First-principles data

Compound, System, Functional, Remark, "Arrhenius activation energy of the gaseous product's desorption step, 250 °C [eV]", "250 °C desorption rate constant of the gaseous product, as log10(k/s⁻¹)"
a-SiO2 (4.1 OH/nm²), "reaction O-H* + Hf(NMe2)4 → O-Hf(NMe2)3* + HNMe2 (Hf(NMe2)4 = tetrakis(dimethylamido)hafnium) at a full inhibitor layer of tris(dimethylamino)(methyl)silane (bound by SiMe(NMe2)3 + H* → SiC5H15N2* + C2H7N; 1.4 per nm²), less one molecule per cell,, 1.45 nm² supercell, gas pressure 10 Pa", transition-state theory on optB88-vdW//r²SCAN+rVV10, not checked against measurements; an upper limit; one patch of a glass that a learned potential made; other bonds change too; the slab has a lower form; with estimated vibrations, 0.69, 10.2